Task: estimate the r2SCAN+rVV10 result for the Ba1 Ge1 Li2 Mg2 Te2 (10$\bar{1}$4) surface (space group R$\bar{3}$m, no. 166).
Answer: surface formation energy 0.5 J m-2

Q: What does DFT-r2SCAN give for the (11-26) surface of KIn3Ta3WO12 (space group R-3m)?
A: The surface formation energy is 0.9 J m-2.

Task: estimate the DFT-r2SCAN result for the gallium iron oxide (01$\bar{1}$2) surface (space group R$\bar{3}$, no. 148).
Answer: surface formation energy 1.3 J m-2

Q: What does DFT-r2SCAN give for the Ge1 Mg3 S4 Sc2 (40$\bar{1}$) surface (space group C2/m, no. 12)?
A: The surface formation energy is 0.5 J m-2.

Q: What does r2SCAN+rVV10 give for the Ge4 Si1 Sn1 (110) surface (space group P4$_{2}$/n, no. 86)?
A: The surface formation energy is 1.0 J m-2.

Q: What does DFT-r2SCAN give for the Hg1 K2 Te1 (113) surface (space group P4/mmm, no. 123)?
A: The surface formation energy is 0.2 J m-2.

Q: What does DFT-r2SCAN give for the (001) surface of FePd3Pb (space group I4/mmm)?
A: The surface formation energy is 0.6 J m-2.

Q: What does r2SCAN+rVV10 give for the (20-1) surface of K3BiO (space group P21/m)?
A: The surface formation energy is 0.3 J m-2.

Q: What does DFT-r2SCAN give for the Mo3 N2 (10$\bar{1}$3) surface (space group P6$_{3}$/mmc, no. 194)?
A: The surface formation energy is 2.8 J m-2.

Task: estimate the r2SCAN+rVV10 result for the Cd1 S2 (101) surface (space group Pnnm, no. 58).
Answer: surface formation energy 0.5 J m-2

Q: What does DFT-r2SCAN give for the Ni3 P3 Y1 (105) surface (space group I4/mmm, no. 139) (spin-restricted)?
A: The surface formation energy is 1.1 J m-2.

Task: estimate the DFT-r2SCAN result for the (102) surface of Ba3Cd4O7 (space group C2/m).
Answer: surface formation energy 0.7 J m-2

Q: What does DFT-r2SCAN give for the Cu1 In2 Pt2 Sb1 Zr3 (001) surface (space group Cm, no. 8) (remark: may be polar)?
A: The surface formation energy is 1.9 J m-2.

Task: estimate the DFT-r2SCAN result for the Cr4 Li1 N5 (101) surface (space group C2/m, no. 12).
Answer: surface formation energy 1.2 J m-2

Task: estimate the DFT-r2SCAN result for the Heusler Co$_{2}$MnSi (210) surface (space group Fm$\bar{3}$m, no. 225).
Answer: surface formation energy 2.6 J m-2

Task: estimate the r2SCAN+U result for the Mg1 Mn1 Mo2 O8 (10$\bar{1}$) surface (space group C2/m, no. 12).
Answer: surface formation energy 0.4 J m-2

Task: estimate the r2SCAN+rVV10 result for the ordered IrAsTe$_{0.5}$Se$_{0.5}$ (201) surface (space group P2$_{1}$, no. 4).
Answer: surface formation energy 1.7 J m-2

Q: What does DFT-PBEsol give for the Ga1 La3 Mg3 Ni2 (0001) surface (space group P$\bar{6}$2m, no. 189) (spin-restricted)?
A: The surface formation energy is 1.0 J m-2.

Task: estimate the DFT-r2SCAN result for the (111) surface of PbGe53 (space group F-43m) (remark: may be polar).
Answer: surface formation energy 1.1 J m-2

Task: estimate the r2SCAN+rVV10 result for the F32 Ge7 Hf3 Tc1 Ti1 (20$\bar{1}$) surface (space group Cm, no. 8).
Answer: surface formation energy 0.2 J m-2

Task: estimate the DFT-r2SCAN result for the (011) surface of Y4Ga2O9 (space group P21/c).
Answer: surface formation energy 1.3 J m-2

Q: What does DFT-r2SCAN give for the Al4 Cu1 Ti7 (311) surface (space group Pm, no. 6)?
A: The surface formation energy is 1.8 J m-2.

Task: estimate the DFT-r2SCAN result for the Co4 Cu3 Hf4 Mg3 Sb7 (11$\bar{2}$0) surface (space group R3, no. 146) (spin-restricted) (remark: may be polar).
Answer: surface formation energy 1.5 J m-2

Task: estimate the DFT-r2SCAN result for the Al2 Fe4 Ta1 Ti1 (211) surface (space group P4/mmm, no. 123).
Answer: surface formation energy 2.5 J m-2

Task: estimate the DFT-r2SCAN result for the Ga1 Sb6 Ti10 (21$\bar{3}$0) surface (space group P$\bar{3}$1m, no. 162).
Answer: surface formation energy 1.2 J m-2

Q: What does DFT-r2SCAN give for the B3 C1 Sc2 (012) surface (space group Pmma, no. 51)?
A: The surface formation energy is 2.4 J m-2.

Q: What does DFT-r2SCAN give for the S8 Tl1 V4 (20$\bar{2}$5) surface (space group R3m, no. 160)?
A: The surface formation energy is 0.2 J m-2.

Task: estimate the DFT-r2SCAN result for the Al2 Cu1 N4 Ta1 (01$\bar{1}$6) surface (space group P$\bar{3}$m1, no. 164).
Answer: surface formation energy 2.0 J m-2

Task: estimate the DFT-r2SCAN result for the Rh5 Si4 (201) surface (space group P2$_{1}$/m, no. 11).
Answer: surface formation energy 1.9 J m-2

Task: estimate the DFT-r2SCAN result for the (201) surface of Na2Ta5N8 (space group P2/c).
Answer: surface formation energy 1.1 J m-2

Task: estimate the DFT-r2SCAN result for the Fe1 Si2 Ti1 (021) surface (space group Pbam, no. 55).
Answer: surface formation energy 2.0 J m-2

Task: estimate the DFT-r2SCAN result for the Ag13 Zn2 (12$\bar{3}$) surface (space group P$\bar{1}$, no. 2) (remark: perhaps lowered by a distortion).
Answer: surface formation energy 1.0 J m-2